Calculated properties

Crystal, Symmetry, Theory, Energy of formation [eV/atom]
CsHg2AlTe4, "P3121, trigonal", r2SCAN, -0.59